Simulation summary

RPBE+D3 run on Ag (space group Fm-3m), (001) surface, 12.4 Å film finished: density of states within about 0.2 eV of the Fermi energy = 0.271 states/eV per atom
PBEsol run on AuGe₂ (space group Fm-3m), (3 1 1) surface plane, 5.6 Å thick film finished: density of states within about 0.2 eV of the Fermi energy = 0.389 states/eV per atom
r2SCAN run on ZrNi, (001) film, about 8 Å thick finished: density of states within about 0.2 eV of the Fermi energy = 0.853 states/eV per atom
r2SCAN+rVV10 run on Hf2NbN3 (space group Cmcm), (001) surface, 6.7 Å film finished: density of states within about 0.2 eV of the Fermi energy = 0.413 states/eV per atom
PBE run on Zr₂HfN₃ (space group I4/mmm), (0 0 1) surface plane, 6.8 Å thick film finished: density of states within about 0.2 eV of the Fermi energy = 0.305 states/eV per atom
PBEsol run on theta-TaN (space group P-6m2), (11-20) surface, 13.2 Å film finished: density of states within about 0.2 eV of the Fermi energy = 0.370 states/eV per atom
PBE+D3(BJ) run on VMoS₄ (space group Pmmn), isolated sheet, layer count 2 finished: density of states within about 0.2 eV of the Fermi energy = 0.529 states/eV per atom
PBE run on GaAu, (001) surface slab, ca. 10 Å thick, outermost gallium exchanged for aluminum (remark: doubtful) finished: density of states within about 0.2 eV of the Fermi energy = 0.447 states/eV per atom